First-principles data

## adsorbate-free Ru (0001) facet, C atom (bonded to 3 H and Si; one of 3 alike) of intact adsorbed SiMe3(NEt2), coverage 0.99 per nm²
r²SCAN+rVV10 results
C-H bond distance: 1.09 Å
C-Si bond distance: 1.88 Å
vertical distance above the highest heavy atom of the adsorbate-free surface: 5.4 Å

## bare (110) face of molybdenum, reaction Mo(cht)(CO)3 → Mo(cht)(CO)2* + CO* (Mo(cht)(CO)3 = tricarbonyl(cycloheptatriene)molybdenum), 1.12 nm² cell
r²SCAN+rVV10 results
remark: not checked against measurements
energy of the adsorbed products relative to the separated reactants, with surface annealing: -6.26 eV

## 4H-SiC, molybdenum substituting for silicon (Mo_{Si}), 4H polytype, quasi-cubic (k) Si site, neutral, 2 unpaired electrons
r²SCAN + T-matrix results
remark: not checked against measurements; leaves out scattering by the defect's spin or reorientation
phonon frequency at the scattering resonance: 3.7 THz

## bare Cu(111), reaction Hf(NMe2)4 → Hf(NMe2)3* + NMe2* (Hf(NMe2)4 = tetrakis(dimethylamido)hafnium) at a full inhibitor layer of hexanethiol (bound by HexSH → C6H13S* + ½ H2; 6.1 per nm²), less one molecule per cell,, 1.48 nm² cell, gas at 10 Pa
transition-state theory on r²SCAN+rVV10 results
remark: not checked against measurements; a surface atom is drawn up, over an unknown barrier; from a constrained structure, not a true saddle; its electronic state is in doubt; with estimated vibrations
log10 of the prefactor of the reaction from the adsorbed state in s⁻¹ at 250 °C: 9.9
log k (base 10, k in s⁻¹) for the surface reaction from the adsorbed state at 250 °C: -33.9

## the reaction AlH(N(CH3)2)2* → AlH(N(CH3)2)* + N(CH3)2* on Al-terminated θ-CuAl2(001)
r²SCAN+rVV10//rev-vdW-DF2 results
remark: this method puts whole depositions too far uphill
ΔE_rxn (species adsorbed separately): 0.24 eV

## gaseous HfEt(NMe2), name: (dimethylamido)(ethyl)hafnium
ωB97M-V//ωB97X-D3(BJ) results
remark: not checked against measurements; the spin-orbit correction may lower a closed shell slightly too much; more diffuse functions might bind the anion more
EA_ad: 0.11 eV

## tetragonal (P42/nmc) ZrO2 with Ca on 3.12% of the cation sites and Ta on 6.25% of the cation sites, stress-free, one quasi-random Zr29Ta2CaO64 cell
r²SCAN+rVV10 results
effective CN of O: 3.3
average bond length lav of O: 2.144 Å

## (0001) facet of hexagonal wurtzite ZnO hydroxylated to 5.6 bridging OH sites per nm², band of the bend of OH bonded to three Zn (the lower in wavenumber of 2 such; one mode per cell), 1.1 nm² cell
rev-vdW-DF2 results
remark: such values missed their lab check in r2SCAN+rVV10; the slab has an unscreened polarization field
vibrational frequency in the harmonic approximation: 376 cm^-1

## amorphous HfO₂ surface with an OH density of 6.7 nm⁻², MoCl5 adsorbed on a full inhibitor layer of butylphosphonic acid (bound by BuPO3H2 + OH* → PC4H10O3* + H2O; 3.3 per nm²), 1.19 nm² cell, gas at 10 Pa
transition-state theory on r²SCAN+rVV10 results
remark: not checked against measurements; one patch of a glass that a learned potential made; the adsorbed precursor has a lower state, perhaps behind a barrier; with estimated vibrations
base-10 logarithm of the equilibrium fractional coverage of the intact adsorbate at 400 °C, without reactions: -9.2

## tetragonal rutile SnO₂, tin vacancy (V_{Sn}), charge -1, spin 1/2, about C1 symmetry, nucleus: Sn with 6 O at 2.04 to 2.09 Å, 4.13 Å from the atom with the most spin
DD-PBE0 on HSE06 geometries results
remark: the state is in doubt
net unpaired spin inside the atomic Voronoi polyhedron: 0.000 electrons

## the gas-phase reaction RuO4 + SiH3NHSiH3 → RuO3(N(SiH3)2)(OH), second reactant: a molecular model of an imide bridge; surface modeled: silicon nitride
PW6B95-D3(BJ)//ωB97X-D3(BJ) (ωB97X-V for some structures) results
remark: not checked against measurements; a species has a lower, rearranged form
enthalpy of reaction at 298 K: 97.5 kJ mol⁻¹

## SiO₂(101) surface (α-cristobalite) bearing 4.9 OH/nm² as single silanols, reaction O-Si(nPr)(OMe)2* + H2O → O-Si(OH)(OMe)2* + C3H8 (co-reactant's ligand exchange; following O-H* + Si(nPr)(OMe)3 → O-Si(nPr)(OMe)2* + MeOH; the grafted Si is bonded to one O of the surface), 1.63 nm² cell
r²SCAN+rVV10 results
remark: this method missed its lab check on barriers; a higher saddle may lie on the way
ΔE‡ (from the adsorbed state): 2.31 eV
ΔETS with reactants at infinite separation as reference: 1.67 eV
energy barrier of the reverse surface reaction, from adsorbed products: 3.07 eV

## α-Al₂O₃, chromium substituting for aluminum (Cr_{Al}), in its lowest form at each charge
HSE results
remark: the supercell may bias an open shell's anisotropy; not checked against measurements
slope of defect formation energy vs. (001) biaxial tensile strain, charge state -1, Fermi level at VBM: -295 meV/%
lowest slope of formation energy vs. tensile strain among defect orientations, uniaxial stress along [100], charge -1, Fermi level at the valence band maximum: -129 meV/%
max. dE_f/dε over orientations (uniaxial stress ∥ [100], tensile ε > 0, q = -1, EF = E_VBM): -79 meV/%

## cubic Y₂O₃, yttrium vacancy (V_{Y}), charge 0, spin 1/2, on the Y site with 6 O at a mean 2.28 Å, about C2 symmetry, nucleus: Y with 6 O at 2.16 to 2.57 Å, 2.57 Å from the atom with the most spin, mean of 2 alike
HSE results
remark: the isotropic part lacks core polarization
⁸⁹Y hyperfine A-tensor eigenvalue of smallest magnitude: 0.67 MHz
⁸⁹Y principal hyperfine coupling constant (intermediate in magnitude): 1.33 MHz
largest-magnitude principal component of A(⁸⁹Y): 1.40 MHz

## low-density amorphous structure of InGaZnO₄ at 4.75 grams per cubic centimetre, O atom (bonded to 1 In, 1 Ga and 2 Zn; 3.37 Å from the defect) at an O vacancy (charge +2; the missing O was bonded to 1 Ga and 2 Zn; nearest metals Ga at 2.5 Å, Zn at 2.8 Å, Zn at 2.9 Å, In at 3.0 Å and Ga at 3.7 Å)
HSE06 on r²SCAN geometries results
remark: such values missed their lab check; a learned potential made the glass
C_Q(¹⁷O): 3.12 MHz

## Me-amd-covered Al/Rh-terminated RhAl(110), 1.01 nm² cell, Me-amd: N,N'-dimethylacetamidinate
RPBE//rev-vdW-DF2 results
remark: not checked against measurements; a forced packing, past saturation
coverage-dependent average formation energy per adsorbate, θ = 4.9 nm⁻², relative to CH₄, NH₃ and H₂ in the gas phase: 7.20 eV